Calculated properties

CH3-terminated Si(111) (one CH3 per top-layer Si), etch step (*Si)3Si(CH3) + H2O(g) → (*Si)2Si(CH3)(OH) + *SiH (H2O breaking the Si-Si back bond), 1.15 nm² cell / rev-vdW-DF2//r2SCAN+rVV10 (remark: not checked against measurements) / reactant adsorption energy (negative if bound) -0.11 eV / E(product) − E(separated reactants) 0.80 eV
TMS-functionalized amorphous SiO2 with 2.1 O-TMS groups/nm² and 2.1 OH groups/nm², etch step (*O)3Si(OSi(CH3)3) + HCl(g) → (*O)2SiCl(OSi(CH3)3) + *OH (HCl breaking the Si-O back bond), at the Si that starts bonded to O at 1.59, O at 1.61, O at 1.65 and O at 1.65 Å, whose 1.65 Å bond breaks, 1.45 nm² cell / HSE06-D3(BJ)//r2SCAN+rVV10 (remark: not checked against measurements; one patch of a glass that a learned potential made; one site of one small amorphous model) / reactant adsorption energy (negative if bound) -0.36 eV / E(product) − E(separated reactants) -0.95 eV